Computed values

crystal & space group & system & method & result \\
\hline
trirutile magnesium antimonate & - & +3% biaxial strain in the (001) plane, other dimensions held & PET-OMat-S+D3(BJ) (machine-learned potential) & elastic strain energy 22.13 meV atom⁻¹; average in-plane stress (σ$_{xx}$ + σ$_{yy}$)/2 (tensile > 0) 9.485 GPa \\
Hf3Se5S & - & sheet, +2.4% biaxial strain in its plane & SevenNet-l3i5+D3(BJ) (machine-learned potential) & elastic strain energy 10.85 meV atom⁻¹; mean in-plane 2D stress (positive = tensile) 1.736 N/m \\
monoclinic Hf$_2$TiGeSi$_4$ & Pm & +2.4% uniaxial strain along [010] & PET-OMat-S (machine-learned potential) & elastic strain energy 3.337 meV atom⁻¹; axial stress under uniaxial loading (tensile positive) 2.617 GPa \\
trigonal GeBiGa$_3$Te$_7$ & P3m1 & +0.75% biaxial strain in the (0001) plane & rVV10 & elastic strain energy 0.623 meV atom⁻¹; average in-plane stress (σ$_{xx}$ + σ$_{yy}$)/2 (tensile > 0) 0.359 GPa \\